Simulation summary

Formula; Space group; Theory; Result
Co2CuMnN; P4/mmm, #123; r2SCAN; "plasma frequency 4.11 eV; rms Fermi velocity 3.44 ×10⁵ m/s; resistivity times mean free path 10.9 ×10⁻¹⁶ Ω m²; lowest plasma frequency 3.05 eV; highest plasma frequency 5.65 eV; resistivity times mean free path along best axis 5.49 ×10⁻¹⁶ Ω m²"
CaRu5Zr4; P4/mmm, #123; r2SCAN; "mean Bader basin volume (Ca) 13.0 Å³; mean Bader basin volume (Zr) 13.0 Å³; mean Bader basin volume (Ru) 22.7 Å³"
Ga5IrSc3; Amm2, #38; r2SCAN; "interband ε2 (3 eV) 18; interband ε2 (5 eV) 10"
Al4IrNi2Pd; R-3m, #166; r2SCAN; volume 13 Å³/atom
CaAl; Cmcm; r2SCAN; "nearest neighbours (Al–Al) 2.72 Å; nearest neighbours (Ca–Al) 3.22 Å"
LaPd5Y4; P4/mmm, #123; r2SCAN; "permittivity at 633 nm (ε1) -5.2; permittivity at 633 nm (ε2) 12"
C2DyNi; Amm2, #38; r2SCAN; "absorption of a small sphere in water (400 to 700 nm) 15 μm²/μm³; absorption of a small sphere in water (700 to 1350 nm) 7.3 μm²/μm³"
AlB2W2; P4/mbm, #127; r2SCAN; "field gradient Vzz (W) -7.44 ×10²¹ V/m²; field gradient's asymmetry (W) 0.47; field gradient Vzz (Al) -1.22 ×10²¹ V/m²; field gradient's asymmetry (Al) 0.00; quadrupole coupling size (Al) 4.32 MHz; highest NQR line (Al) 1.30 MHz"
Cl4Fr; P1, #1; r2SCAN with spin–orbit coupling; r2SCAN gap with the coupling 2.43 eV
KAgThS3; Cmcm; r2SCAN+rVV10; distance to the next valence band 0.00 eV
As2Pd8Sb; C2/m, #12; r2SCAN; "interband ε2 (3 eV) 11; interband ε2 (5 eV) 6.8"
Zr4ZnC2Sb; P-6m2; r2SCAN; "permittivity at 633 nm (ε1) -6.6; permittivity at 633 nm (ε2) 14"
BLiS3; Pnma, #62; r2SCAN; electron effective mass 0.60 m_e
SrCoPdAl5; Imm2; r2SCAN; "plasma frequency 4.37 eV; rms Fermi velocity 5.37 ×10⁵ m/s; resistivity times mean free path 14.4 ×10⁻¹⁶ Ω m²; lowest plasma frequency 3.55 eV; highest plasma frequency 5.11 eV; resistivity times mean free path along best axis 10.8 ×10⁻¹⁶ Ω m²"
Rb2NbSBr5; I4mm; r2SCAN+rVV10; "hole mass (in the ab plane) 2.4 m_e; hole mass (along c) 0.91 m_e"
MnO5Sr2Ti; Ima2, #46; r2SCAN+U; "electrons per atom (filled shells, Mn 3d) 5.2; band centre from the valence band top (filled shells, Mn 3d) -2.59 eV; electrons per atom (filled shells, Ti 3d) 1.9; band centre from the valence band top (filled shells, Ti 3d) -4.41 eV; electrons per atom (filled shells, O 2p) 5.2; band centre from the valence band top (filled shells, O 2p) -3.22 eV"